First-principles data

Within HSE06 hybrid DFT, CdInAlTe4 in I-4 (on the lattice of ZnInAlTe4) is found to have a calculated VBM–CBM gap of 1.93 eV.
PdRuTi4 in P4/mmm, No. 123 ((001) biaxial strain, ε = -2%) was studied in MS-PBEl, where its mean atomic volume equals 15.3 Å³/atom.
VCd2O4 in C2/m, No. 12 was studied in HSE12, where its Hill-averaged shear modulus GH equals 41.92 GPa, its VRH-averaged elastic modulus E equals 114.4 GPa, its highest Γ-point phonon frequency of the simulation cell equals 740.1 cm⁻¹, its maximum spin magnetic moment on a single atom equals 0.866 Bohr magnetons, its VRH Poisson's ratio equals 0.365 and its polycrystalline P-wave velocity equals 5.663 km/s.
Within DFT-LDA, ordered Ga1.5Al0.5NP in R3m, No. 160 (remark: doubtful: it includes the strain energy of another functional's geometry) is found to have an enthalpy of formation of -0.41 eV atom⁻¹.